Calculated properties

| Formula | Space group | System | Theory | Remark | Result |
|---|---|---|---|---|---|
| GaBN2 | R3m, No. 160 | - | DFT-LDA | - | computed electronic band gap 2.80 eV |
| RbLiWO4 | P63, No. 173 | - | HSE06 hybrid DFT | - | crystallographic density Dx 4.305 g/cc; mean NN distance 1.959 Å; lattice parameter a 5.608 Å; unit-cell parameter c 9.640 Å; mean W-site bond distance (CN = 4) 1.771 Å |
| CaIrPd | Imma, No. 74 | same cell size and shape as CaIrNi | r2SCAN meta-GGA | - | DOS within ~0.2 eV of EF 0.525 states/eV per atom |
| MoSn3S7Te | P3m1, No. 156 | - | optB88-vdW | - | DOS within ~0.4 eV of EF 0.417 states/eV per atom |
| strontium iodide (SrI2) | R-3m, No. 166 | - | DFT-LDA | - | elastic constant C33 23.09 GPa; elastic constant C44 8.44 GPa; Voigt-Reuss-Hill Poisson ratio ν_VRH 0.316 |
| C7H3IN4 | P21, No. 4 | at a pressure of 1.5 GPa | HISS | - | computed direct band gap 3.843 eV; hole effective mass mh* harmonically averaged over directions 1.361 m_0 |
| Ti3TaNb2GeSi2 | Ima2 | - | r2SCAN meta-GGA | - | cell volume per atom 16.0 Å3/atom |
| VCdBr4 | C2/m, No. 12 | ++− spin pattern | HSE06+D3(BJ) | - | highest spin moment of any atom 2.673 Bohr magnetons; total energy difference ΔE relative to the FM-initialised state 0.323 meV per V atom |
| iron disilicide (FeSi2) | Fm-3m, No. 225 | - | vdW-DF-cx | - | DOS within ~0.2 eV of EF 0.876 states/eV per atom; ⟨vF⟩ 4.076 10⁵ m/s |
| PuAl3 | Pm-3m, No. 221 | biaxially strained by +4.5% in the (001) plane | HSE06 hybrid DFT | - | computed electronic band gap 0.00 eV |
| CsTaAs2O8 | C2/m | +0.5% biaxial strain in the (010) plane | GLLB-SC | - | computed direct band gap 5.933 eV |
| Cu2SnO4 | C2/m | - | OFR2 | - | DOS within ~0.2 eV of EF 0.274 states/eV per atom; spin polarization near the Fermi level -99.93 %; highest spin moment of any atom 0.600 Bohr magnetons |
| InPd6Te | P4/mmm, No. 123 | -1% axial strain in the [110] direction | GGA-PBEsol | - | DOS within ~0.2 eV of EF 0.544 states/eV per atom; ΔE vs. the undeformed cell 0.796 meV atom⁻¹; stress along the uniaxial loading direction (positive for tension) -1.532 GPa |
| WTiIr2O8 | Cmm2, No. 35 | +1% (100) biaxial strain, out-of-plane dimension fixed | GGA-PBEsol | - | ΔE vs. the undeformed cell 3.781 meV atom⁻¹; average in-plane stress (tensile positive) 5.935 GPa |
| HfMoO5 | Amm2, No. 38 | at a pressure of 2 GPa | PET-OMAD-S (machine-learned potential) | - | cell volume per atom 13.8 Å3/atom |
| Rn | P63/mmc, No. 194 | - | HSE06+D3 | doubtful: two programs disagree under rVV10 | mean Rn-site bond distance (CN = 12) 4.773 Å |
| CsRbK2Cl4 | P2/m | - | AM05 | - | electron effective mass m* 0.45 m_0 |
| Mo3MnSe8 | R-3m | - | r²SCAN+rVV10 | - | crystallographic density Dx 6.377 g/cc; mean NN distance 2.527 Å; lattice parameter a 6.821 Å; unit-cell parameter c 18.89 Å; mean Mo-site bond distance (CN = 6) 2.550 Å |
| TiCo2Al5 | P2/m, No. 10 | - | r2SCAN meta-GGA | - | mean Co-site bond distance (CN = 12) 2.687 Å |
| MgCd3Se3Te | Amm2 | - | HSEsol | - | computed direct band gap 1.442 eV; hole effective mass mh* harmonically averaged over directions 0.286 m_0 |
| Cs3VO2S2 | Imm2, No. 44 | - | DFT-LDA | doubtful: it includes the strain energy of another functional's geometry | E_f -1.83 eV atom⁻¹ |
| RbCdInI4Br2 | C2 | - | r2SCAN meta-GGA | - | cell volume per atom 42.6 Å3/atom |
| Cs2PdF6 | Fm-3m | - | r2SCAN meta-GGA | doubtful | hole effective mass mh* harmonically averaged over directions 5.687 m_0 |
| CaMgYTaO6 | F-43m, No. 216 | - | rMS-RPBEl | - | hole effective mass mh* harmonically averaged over directions 1.143 m_0 |
| Sn3Br4I2 | P-3m1, No. 164 | - | HSE06 hybrid DFT | - | computed direct band gap 2.624 eV |
| FePtPdCu | I-4m2 | - | vdW-DF2 | - | DOS within ~0.2 eV of EF 0.556 states/eV per atom; ⟨vF⟩ 4.087 10⁵ m/s; spin polarization near the Fermi level -51.83 %; highest spin moment of any atom 3.140 Bohr magnetons |
| Hf2PdSi2 | C2/m, No. 12 | - | DFT-LDA | doubtful: it includes the strain energy of another functional's geometry | E_f -0.93 eV atom⁻¹ |
| MgZrF6 | P4/mmm | P4/mmm order with 67% unlike pairs | AM05 | doubtful: it includes the strain energy of another functional's geometry | configurational energy (Fm-3m ordering taken as zero) 80.36 meV atom⁻¹ |
| Pb2CdBr6 | P-31m, No. 162 | - | DFT-LDA | doubtful: it includes the strain energy of another functional's geometry | E_f -1.12 eV atom⁻¹ |
| BaCaTi2O6 | Amm2 | - | AM05 | - | computed direct band gap 2.361 eV |
| TiAuF6 | Fm-3m, No. 225 | same cell size and shape as HfAuF6 | DFT-LDA | - | DOS within ~0.2 eV of EF 0.719 states/eV per atom |
| nickeline (nickel arsenide) | - | - | CHGNet 0.3.0 (machine-learned potential) | without LO-TO splitting | top zone-centre optical mode 194 cm⁻¹ |